At the TASK level, N on O's site near the interface of Al2O3 on GaN(0001) (1.1 Å into the amorphous Al2O3 from interface 1, the Ga face, (0001), of GaN against Al2O3, at a site bonded to 2 Al + 1 Ga) (remark: one site in one model; the same calculation in HSE06 missed its lab check) shows a trap energy E<sub>T</sub> − E<sub>V</sub> for the 0/-1 transition, with respect to the GaN valence band of 1.02 eV.

At the HISS level, a •N≡Ga3 dangling bond with an added F, near the interface of SiO<sub>2</sub> on polar-face GaN (1.0 Å into the GaN from interface 2, the N face, (000-1), of GaN against SiO2) (remark: one site in one model; a lower structure may be missing; the passivant doesn't stay bonded at the defect; the defect moves or rebonds away from this site; the same calculation in HSE06 missed its lab check) shows a trap energy E<sub>T</sub> − E<sub>V</sub> for the 0/-1 transition, with respect to the GaN valence band of 2.00 eV and a trap energy E<sub>T</sub> − E<sub>V</sub> for the -1/-2 transition, with respect to the GaN valence band of 2.66 eV.

At the TASK level, O_i near the HfO<sub>2</sub>/GaN(0001) interface (1.0 Å into the amorphous HfO2 from interface 1, the Ga face, (0001), of GaN against HfO2, bonded to 2 Ga + 1 N at charge +2, bonded to 1 Ga + 2 Hf at charge -2) (remark: one site in one model; a metastable level in HSE06; its depth differs with its charge; the same calculation in HSE06 missed its lab check) shows a trap energy E<sub>T</sub> − E<sub>V</sub> for the +2/+1 transition, with respect to the GaN valence band of 0.30 eV.

At the hybrid DFT (HSE06) level, an N vacancy with added 2 F near the interface of Si3N4 on the polar faces of GaN (1.4 Å into the amorphous Si3N4 from interface 2, the N face, (000-1), of GaN against Si3N4) (remark: one site in one model; a metastable level; this method missed its lab check) shows a trap energy E<sub>T</sub> − E<sub>V</sub> for the +1/0 transition, with respect to the GaN valence band of 3.13 eV and a trap energy E<sub>T</sub> − E<sub>V</sub> for the 0/-1 transition, with respect to the GaN valence band of 1.41 eV.